Simulation summary

formula & symmetry & case & theory & result \\
\hline
monoclinic Ba2Ag2ThSe5 & No. 12 & at 300 K & r²SCAN+rVV10 & median speed (heat carriers along the worst direction) 1.0 km/s; median lifetime (heat carriers along the worst direction) 20 ps \\
forsterite (Mg2SiO4) & Pnma & at 600 K & DFT (r2SCAN) & median speed (heat carriers along the worst direction) 3.6 km/s; median lifetime (heat carriers along the worst direction) 3.1 ps \\
hexagonal AgCoO2 (silver cobaltite) & No. 194 & at 600 K & r²SCAN+U & median speed (heat carriers along the best direction) 3.7 km/s; median lifetime (heat carriers along the best direction) 7.0 ps \\
rhombohedral BaNi2(AsO4)2 & No. 148 & at 600 K & r²SCAN+U & median speed (heat carriers along the worst direction) 1.5 km/s; median lifetime (heat carriers along the worst direction) 5.0 ps \\
orthorhombic Ni3O4 & No. 65 & at 600 K & r²SCAN+U & median speed (heat carriers along the best direction) 3.0 km/s; median lifetime (heat carriers along the best direction) 3.3 ps \\
rhombohedral InSiTe & No. 166 & at 300 K & r²SCAN+rVV10 & median speed (heat carriers along the worst direction) 0.52 km/s; median lifetime (heat carriers along the worst direction) 69 ps \\
trigonal Mg2Ga2Se3S2 & No. 164 & at 300 K & r²SCAN+rVV10 & median speed (heat carriers along the worst direction) 1.2 km/s; median lifetime (heat carriers along the worst direction) 51 ps \\
monoclinic ScIn3S6 & No. 11 & at 300 K & DFT (r2SCAN) & median speed (heat carriers along the best direction) 1.5 km/s; median lifetime (heat carriers along the best direction) 2.7 ps \\
triclinic BaP15 & No. 2 & at 300 K & r²SCAN+rVV10 & median speed (heat carriers along the worst direction) 1.5 km/s; median lifetime (heat carriers along the worst direction) 18 ps \\
trigonal AgMgIrF6 & No. 163 & at 300 K & DFT (r2SCAN) & median speed (heat carriers along the worst direction) 1.3 km/s; median lifetime (heat carriers along the worst direction) 7.1 ps \\
TbBi2O4Br & P4/mmm & at 300 K & DFT (r2SCAN) & median speed (heat carriers along the best direction) 1.9 km/s; median lifetime (heat carriers along the best direction) 17 ps \\
orthorhombic YWN3 & No. 63 & at 600 K & DFT (r2SCAN) & median speed (heat carriers along the best direction) 2.7 km/s; median lifetime (heat carriers along the best direction) 6.5 ps \\
trigonal CaPdTeO6 & No. 163 & at 600 K & DFT (r2SCAN) & median speed (heat carriers along the best direction) 2.6 km/s; median lifetime (heat carriers along the best direction) 5.4 ps \\
orthorhombic La4N2S3 & No. 58 & at 300 K & DFT (r2SCAN) & median speed (heat carriers along the best direction) 2.0 km/s; median lifetime (heat carriers along the best direction) 9.1 ps \\
orthorhombic GaTeCl & No. 58 & at 300 K & r²SCAN+rVV10 & median speed (heat carriers along the worst direction) 1.1 km/s; median lifetime (heat carriers along the worst direction) 48 ps \\
orthorhombic YOS & No. 64 & at 600 K & DFT (r2SCAN) & median speed (heat carriers along the worst direction) 3.0 km/s; median lifetime (heat carriers along the worst direction) 5.0 ps \\